Computed values

When a surface Ni atom (bonded to H and 5 Si, and to Si of the adsorbate; 0.2 Å above the adsorbate-free surface's top heavy atom) beside intact adsorbed SiH3 on bare NiSi(010), in the setting Pnma, whose b is the shortest axis (coverage 0.89 per nm²) is calculated with r2SCAN+rVV10 (remark: the thin slab distorts; the surface is metastable, as it has a lower form; at best metastable, as a reacted form is lower), the length of the Ni–H bond is 1.60 Å, the length of the shortest nickel–silicon bond is 2.31 Å, the distance from Ni to its farthest bonded Si neighbor is 2.65 Å and the Ni–Si bond length to the adsorbate is 2.31 Å.